First-principles data

CdI2-type CoBr₂, 2D sheet, layer number N = 1; LDA; largest single-site spin moment (m_max): 2.405 μ_B
Sc₁₀Ge₄N₃ (I4/mmm, #139), neutral vacancy on the N sublattice (site 1 of 2), calculated in a cell of 34 atoms; HSEsol; electronic density of states near the Fermi level (within about 0.4 eV): 0.576 states/eV per atom
Ga₂SbBi (P-4m2, #115), neutral vacancy on the Bi sublattice, calculated in a cell of 32 atoms; LDA; theoretical energy separation between the highest filled and lowest empty states: 0.000 eV
CoY₇I₁₂ (R-3, #148), neutral vacancy on the I sublattice (site 1 of 2), calculated in a cell of 40 atoms; r²SCAN+rVV10; net spin magnetisation per cell: 1 μ_B; largest single-site spin moment (m_max): 0.305 μ_B
RuNbTa (Fmm2, #42); r²SCAN; Debye temperature ΘD from the average sound velocity: 304.1 K
Y₂SbTe (11-20) (R-3m, #166), t_film = 4.3 Å; r²SCAN; ⟨dNN⟩: 2.953 Å; slab thickness between the outermost nuclei: 2.796 Å; shortest nearest-neighbor distance: 2.946 Å
gamma-MoC, Ga atom occupying a Mo lattice site, site fraction 1/18; rev-vdW-DF2 (remark: doubtful: it includes the strain energy of another functional's geometry); ΔE_sub: 4.27 eV
ordered SnS₀.₅Se₁.₅ (Pmn2₁, #31), 2D sheet, layer number N = 1; rev-vdW-DF2; theoretical smallest direct gap: 0.823 eV
Ca₅SrSe₆ (C2/m, #12); PET-OMat-S+D3(BJ) (machine-learned potential) (remark: without LO-TO splitting); highest phonon wavenumber at q = 0 (without LO–TO splitting): 246 1/cm
AgAlCu₆ (Cmmm, #65); r²SCAN (remark: doubtful: the k-mesh, or the interpolation on it, may be too coarse); electronic density of states near the Fermi level (within about 0.4 eV): 0.262 states/eV per atom; mixing enthalpy with respect to Immm Cu₃Al and Immm Cu₃Ag: 5.023 meV atom⁻¹
CoZrSi₃ (Cmmm, #65), neutral vacancy on the Co sublattice, calculated in a cell of 50 atoms; HISS; electronic density of states near the Fermi level (within about 0.4 eV): 0.210 states/eV per atom
SiO₂ (001) (P2₁/c, #14), t_film = 12.3 Å; AM05; electron affinity χ: 2.14 eV; vs observed: SiO2 (amorphous): electron affinity 0.9 eV (300 K, approximate)
InGa4As2Sb3 (Cm), neutral Sb vacancy (next to 4 Ga), 30-atom cell, from the pure elements; GGA-PBEsol (remark: doubtful); ΔEf: 2.86 eV
ordered PtS₀.₆Se₁.₂Te₀.₂ (P3m1, #156); r²SCAN; electronic density of states near the Fermi level (within about 0.4 eV): 0.240 states/eV per atom
Ga₄In₂P₅As (P3m1, #156), Cd atom occupying a Ga lattice site (site 2 of 4), site fraction 1/16; LDA (remark: doubtful); net spin magnetisation per cell: 0.000 μ_B; largest single-site spin moment (m_max): 0.000 μ_B
GaRu₄Sc₅ (P4/mmm, #123), neutral vacancy on the Ru sublattice (site 2 of 2), calculated in a cell of 40 atoms; OFR2; electronic density of states near the Fermi level (within about 0.4 eV): 0.675 states/eV per atom